DFT results

Within DD-RSH-CAM with spin-orbit coupling, Ca4Te3Se (P-4m2) is found to have a theoretical E_g^dir − E_g (DD-RSH-CAM) of 0.06 eV.

Ni3As2 (Pm) (no spin) was studied in DFT-r2SCAN, where its calculated density equals 8.01 g/cm3, its cohesive energy per atom equals 4.10 eV atom⁻¹ and its DOS at E_F equals 0.628 per eV per atom. In the lab, Ni3As2 (tetragonal) shows a density of 7.86 g/cm³ (273 K).

Within DFT-r2SCAN, CaNd6Se8 (Fm-3m) is found to have a ρ(300 K) of 31.6 uOhm cm.

Sr9Bi3N2 (P4/mmm) was studied in r2SCAN+rVV10, where its median-to-maximum ratio of the plasma frequencies along the three principal axes equals 1, its fraction of incident solar radiation absorbed by a flat surface equals 69 %, its visible light transmittance of a film 200 nm thick equals 1 %, its localised surface plasmon Q factor (−ε_1/ε_2) for 555 nm light equals 0.00, its R at 555 nm equals 33 % and its difference in reflectivity between polarization directions at a wavelength of 555 nm equals 1 points.

BaSbF5 (Pbcm) was studied in DFT-HSE06, where its theoretical E_gap equals 6.12 eV.

Within DFT-r2SCAN, the (100) surface of CsGeB3O7 (Pna21) is found to have a surface energy σ of 0.50 J/m2.

BaSr3O4 (Pm-3m) was studied in DD-r2SCANH with spin-orbit coupling, where its theoretical E_gap equals 5.03 eV.

Within DFT-r2SCAN, Zr2Sb (I4/mmm) is found to have a clean-limit coherence length (r2SCAN) of 2074 nm, a r2SCAN London penetration depth λ_L in the clean limit of 63 nm, a r2SCAN-calculated λ × mean-squared phonon energy of 113 meV², an α²F-weighted log-average phonon energy from r2SCAN of 13.1 meV and a J_d (clean limit) of 1.21 MA/cm².

Pb3CdSe4 (R-3m) (temperature: 600, bands: hse06, carriers: electrons, doping: 19) was studied in AMSET without the carriers' screening of phonons (r2SCAN's bands fitted to HSE06's, with spin-orbit coupling), where its electron mobility at 600 K (AMSET) equals 49 cm²/(V s), its AMSET-calculated n-type mobility at 600 K along the axis with the second-highest mobility equals 54 cm²/(V s), its relative contribution of polar optical phonons to electron scattering in the pure crystal at 600 K equals 96 %, its intrinsic electron–polar-phonon scattering rate at 600 K equals 135.3 per ps, its electron drift mobility μ computed using AMSET at a carrier density of 10¹⁹ cm⁻³ and 600 K equals 45 cm²/(V s) and its electrical conductivity at an electron concentration of 10¹⁹ cm⁻³ and 600 K (AMSET) equals 73 S/cm.

Within a photodiode's simulation (drift-diffusion, with HSE06's gap and carriers and r2SCAN+rVV10's spectrum), SrP2 (P21/c) is found to have a bandwidth × quantum efficiency of 0.00 GHz.

a (201)-oriented Y4C5 surface (Pbam) was studied in r2SCAN+rVV10, where its E_vac − E_F equals 2.52 eV.

Ta3Te2 (I4/mmm) was studied in r2SCAN+D4 (remark: with spin-orbit coupling), where its energy relative to competing phases equals 32 meV per atom.